Simulation summary

[DFT-PBEsol] Pd3Ti in #139, neutral V_{Pd} (site 2 of 2), 32-atom supercell: density of states within about 0.4 eV of the Fermi level = 0.651 states/eV per atom
[DFT-PBEsol] bcc Fe, Sb_{Fe}, sublattice concentration 1/32: density of states within about 0.4 eV of the Fermi level = 0.900 states/eV per atom, spin polarisation near the Fermi level = 31.09 %, net spin moment of the cell = 66.08 μB, largest spin moment on one atom = 2.235 μB
[DFT-PBEsol] D0a AlCu3, Mg_{Al}, sublattice concentration 1/8: density of states within about 0.4 eV of the Fermi level = 0.308 states/eV per atom
[DFT-PBEsol] O12VY6 in #148 (remark: doubtful): density of states within about 0.4 eV of the Fermi level = 0.466 states/eV per atom
[hybrid DFT (HSE06)] CoCuScSn in #216, neutral Co_{Cu}, 32-atom supercell (remark: doubtful: the cells may differ in a second way, such as a distortion that only some of them made, so their differences needn't come from the stated change): density of states within about 0.4 eV of the Fermi level = 0.258 states/eV per atom
[hybrid DFT (HSE06)] B6Y in #221, Br_{B}, sublattice concentration 1/24: density of states within about 0.4 eV of the Fermi level = 0.055 states/eV per atom
[DFT-PBEsol] Ge3NZr5 in #193, Hf_{Zr} (8-fold site), with 10% hafnium: density of states within about 0.4 eV of the Fermi level = 0.452 states/eV per atom
[DFT-PBEsol] HfNb2V3N6 in P3m1, neutral Hf-on-Nb antisite (site 2 of 2), 48-atom cell: density of states within about 0.4 eV of the Fermi level = 0.395 states/eV per atom
[DFT (r2SCAN)] S2Se6Sn3Ta in #156: density of states within about 0.4 eV of the Fermi level = 0.200 states/eV per atom
[r²SCAN+SOC] Ca2InNi4Sb3 in #21, La_{Ca}, sublattice concentration 1/6: density of states within about 0.4 eV of the Fermi level = 0.536 states/eV per atom
[DFT-PBEsol] Hf3Se8Ta, sheet: density of states within about 0.4 eV of the Fermi level = 0.301 states/eV per atom
[DFT-PBEsol] corundum-type Ti2O3 in R-3c (remark: doubtful: the average over energy may be far from the value at the Fermi level itself, and can even change the other way): density of states within about 0.4 eV of the Fermi level = 0.586 states/eV per atom
[HSE12s] Ti12CO3N2 in Cmm2: density of states within about 0.4 eV of the Fermi level = 0.384 states/eV per atom
[HSE03] Au3BiInSb in #11, neutral V_{Sb}, 24-atom supercell: density of states within about 0.4 eV of the Fermi level = 0.379 states/eV per atom
[DFT (r2SCAN)] L12 Ni3Sn in #221, Zn_{Sn}, sublattice concentration 1/8: density of states within about 0.4 eV of the Fermi level = 0.892 states/eV per atom
[DFT-PBEsol] IrMgPtTi in #119 (remark: doubtful: the average over energy may be far from the value at the Fermi level itself, and can even change the other way): density of states within about 0.4 eV of the Fermi level = 0.369 states/eV per atom
[DFT-PBEsol] Co2Ga3Mn in #123, neutral V_{Co}, 24-atom supercell: density of states within about 0.4 eV of the Fermi level = 0.553 states/eV per atom, spin polarisation near the Fermi level = -8.62 %, net spin moment of the cell = 9.642 μB, largest spin moment on one atom = 2.434 μB
[hybrid DFT (HSE06)] CdGe2Y2 in #127: density of states within about 0.4 eV of the Fermi level = 0.236 states/eV per atom
[r²SCAN+SOC] Cl3Pu in #176 (remark: doubtful): density of states within about 0.4 eV of the Fermi level = 0.698 states/eV per atom
[r²SCAN+rVV10] rock-salt NbC in Fm-3m, La substituting for Nb, 1 in 27: density of states within about 0.4 eV of the Fermi level = 0.353 states/eV per atom
[SCAN] N3NbTa2 in #194: density of states within about 0.4 eV of the Fermi level = 0.255 states/eV per atom
[mBEEF] A15 Nb3Si: density of states within about 0.4 eV of the Fermi level = 1.033 states/eV per atom
[DFT (LDA)] AlMn3 in #221: density of states within about 0.4 eV of the Fermi level = 1.397 states/eV per atom, spin polarisation near the Fermi level = 41.35 %, largest spin moment on one atom = 1.331 μB, magnetocrystalline anisotropy (positive for an easy axis) = 0.000 meV/atom, magnetocrystalline anisotropy per volume (positive for an easy axis) = 0.000 MJ/m³, orbital moment of the most magnetic element = 0.018 μB
[r²SCAN+rVV10] Al2Co6Mg3Si in #71: density of states within about 0.4 eV of the Fermi level = 0.416 states/eV per atom, energy of mixing from Co2MgSi and Co2MgAl in the Fm-3m structure = -21.23 meV/atom